Simulation summary

With ωB97X-D3(BJ), we obtain for the transition state for gas-phase ligand exchange between VOCl₃ and Si₂H₆ to give VH(O)Cl₂ and SiH₃SiH₂Cl (on the S = 0 spin surface) a V-Cl distance (breaking bond) of 2.35 Å, a V-Cl Mayer bond order (breaking bond) of 0.69, a Si-H distance (breaking bond) of 1.70 Å, a Si-H Mayer bond order (breaking bond) of 0.37, a V-H distance (forming bond) of 1.67 Å and a V-H Mayer bond order (forming bond) of 0.55.
With ωB97X-D3(BJ), we obtain for the transition state of the gas-phase abstraction VOCl3 + H → VOCl2 + HCl (doublet path) a V-Cl distance (breaking bond) of 2.14 Å, a V-Cl Mayer bond order (breaking bond) of 1.04, a H-Cl distance (forming bond) of 2.00 Å and a H-Cl Mayer bond order (forming bond) of 0.15.